DFT results

CoNi2Pd (P4/mmm) (+2% biaxial strain in the (001) plane, other dimensions held) was studied in MACE-MPA-0 (machine-learned potential), where its energy relative to the unstrained cell equals 12.23 meV/atom and its mean in-plane stress, positive in tension equals 7.529 GPa.
Zn2GaMg (Pmma, #51) was studied in WC, where its density of states within about 0.2 eV of the Fermi level equals 0.311 states/eV per atom.
Within r²SCAN, NiAu3In (I4mm) (-1% biaxial strain in the (100) plane) is found to have a calculated band gap of 0.0 eV.
Within PET-OMat-S (machine-learned potential), Ba2LiAg3Sn4 (P-4m2) is found to have a volume of 28 Å³ per atom.